nitrided SiO2/Si(001), Si dangling bond (backed by three Si, a centre of the Pb family) near the interface, 1.0 Å into the Si from interface 1, total charge 0, reaction: Si• + H2 → Si-H + H / r²SCAN+rVV10 (remark: one path at one site in one model; the released atom ends up bonded, not free; the same calculation in HSE06 missed its lab check) / forward activation energy: 0.24 eV / Ea,rev: 0.26 eV / reaction energy (negative = exothermic): -0.02 eV
Si dangling bond (three Si back bonds) near the interface of HfO2/SiO2/Si(001), 0.6 Å into the Si from interface 4, the lower (001) face of Si against SiO2, total charge 0, reaction: Si• + H2O → Si-OH + H / HSE06 hybrid DFT (remark: one path at one site in one model; the released atom ends up bonded, not free; not checked against measurements) / forward activation energy: 1.21 eV / Ea,rev: 0.88 eV / reaction energy (negative = exothermic): 0.33 eV
oxygen atom at a regular site near the amorphous Al2O3/amorphous InGa3Zn2O8 interface, 2.4 Å into the amorphous InGa3Zn2O8 from interface 1, total charge +1, reaction: O-H → H on another O, sought towards the channel's middle / HISS (remark: one path at one site in one model; not checked against measurements) / forward activation energy: 0.11 eV / Ea,rev: 0.24 eV / reaction energy (negative = exothermic): -0.13 eV
Si2=N• dangling bond near the Si3N4/polar GaN interfaces, 5.5 Å into the amorphous Si3N4 from interface 1, the Ga face, (0001), of GaN against Si3N4, total charge 0, reaction: N• + H2 → N-H + H / r2SCAN meta-GGA (remark: one path at one site in one model; the released atom ends up bonded, not free; the start is hardly a minimum; not checked against measurements) / forward activation energy: 0.03 eV / reaction energy (negative = exothermic): -1.04 eV
near-interface C dangling bond backed by three Si, SiO2 on the polar faces of 4H-SiC, model 3, 0.8 Å into the 4H-SiC from interface 2, the C face, (000-1), of 4H-SiC against SiO2, total charge 0, reaction: C• + H2 → C-H + H / r2SCAN meta-GGA (remark: one path at one site in one model; the same calculation in HSE06 missed its lab check) / forward activation energy: 0.62 eV / Ea,rev: 0.47 eV / reaction energy (negative = exothermic): 0.14 eV
near-interface oxygen vacancy in a-Al2O3/a-InGaZn4O7, 5.1 Å into the amorphous Al2O3 from interface 2, total charge +1, reaction: H in the O vacancy → the vacancy + H on a nearby anion / r2SCAN meta-GGA (remark: one path at one site in one model; may include a change elsewhere in the stack; not checked against measurements) / forward activation energy: 2.50 eV / Ea,rev: 0.95 eV / reaction energy (negative = exothermic): 1.55 eV
SiO2 on strained Si0.75Ge0.25(001), lattice-matched in-plane to Si, Si dangling bond (backed by two Si and one Ge, a centre of the Pb family) near the interface, 0.9 Å into the Si0.75Ge0.25 from interface 1, total charge 0, reaction: Si-H → H in one of that atom's back bonds / r2SCAN meta-GGA (remark: one path at one site in one model; the same calculation in HSE06 missed its lab check) / forward activation energy: 1.71 eV / Ea,rev: 0.07 eV / reaction energy (negative = exothermic): 1.64 eV
a regular O atom near the interface of amorphous Al2O3 on amorphous In3GaZn2O8, 0.6 Å into the amorphous In3GaZn2O8 from interface 2, total charge +1, reaction: O-H → H on another O, sought towards the channel's middle / HSE06 hybrid DFT (remark: one path at one site in one model; not checked against measurements) / forward activation energy: 0.26 eV / Ea,rev: 0.70 eV / reaction energy (negative = exothermic): -0.43 eV
As dangling bond, one As, one Ga and one In backbond, near the Al2O3/In0.5Ga0.5As(001) interface with As-terminated In0.5Ga0.5As, 1.4 Å into the In0.5Ga0.5As from interface 2, the lower As-terminated (001) face of In0.5Ga0.5As against Al2O3, total charge 0, reaction: among the atoms of As• + H2O, a step that breaks O-H and forms As-H / r2SCAN meta-GGA (remark: one path at one site in one model; a more direct path may be much lower; the reactants have a lower arrangement; not checked against measurements) / forward activation energy: 0.20 eV
oxygen atom at a regular site near the amorphous Al2O3/amorphous InGaZnO4 interface, 0.2 Å into the amorphous InGaZnO4 from interface 1, total charge +1, reaction: O-H → H on another O, sought towards the channel's middle / HISS (remark: one path at one site in one model; not checked against measurements) / forward activation energy: 0.13 eV / Ea,rev: 0.39 eV / reaction energy (negative = exothermic): -0.26 eV
near-interfacial oxygen vacancy in the GeO2/Ge(001) system, 0.6 Å into the amorphous GeO2 from interface 1, total charge 0, reaction: Ge-Ge + HF → Ge-F + H-Ge / RPBE (remark: one path at one site in one model; the bonds that change differ from those named; may include a change elsewhere in the stack; not checked against measurements) / forward activation energy: 0.72 eV
oxygen atom at a regular site near the amorphous SiO2/amorphous InGaZnO4 interface, 6.3 Å into the amorphous InGaZnO4 from interface 2, total charge +1, reaction: O-H → H on another O, sought towards the channel's middle / r2SCAN meta-GGA (remark: one path at one site in one model; not checked against measurements) / forward activation energy: 0.12 eV
near-interface oxygen vacancy in a-HfO2/a-InGaZn4O7, 2.7 Å into the amorphous InGaZn4O7 from interface 1, total charge +1, reaction: H in the O vacancy → the vacancy + H on a nearby anion / r2SCAN meta-GGA (remark: one path at one site in one model; the reactants have a lower arrangement; not checked against measurements) / forward activation energy: 1.18 eV / reaction energy (negative = exothermic): 0.25 eV
an N dangling bond (backed by two Si) near the interface of Si3N4 on the polar faces of Al0.25Ga0.75N, 1.8 Å into the amorphous Si3N4 from interface 2, the N face, (000-1), of Al0.25Ga0.75N against Si3N4, total charge 0, reaction: among the atoms of N• + H2, a step that breaks N-H and N-H and forms N-Si, N-H and Si-H / r2SCAN meta-GGA (remark: one path at one site in one model; a more direct path may be much lower; not checked against measurements) / forward activation energy: 2.13 eV
a Ge dangling bond (backed by three Ge) near the interface of Al2O3 on Ge(001), 0.7 Å into the Ge from interface 1, the upper (001) face of Ge against Al2O3, total charge 0, reaction: Ge-H → bare Ge + H in a nearby bond / RPBE (remark: one path at one site in one model; the bonds that change differ from those named; may include a change elsewhere in the stack; more than one step, with one saddle converged; not checked against measurements) / forward activation energy: 0.79 eV / Ea,rev: 0.15 eV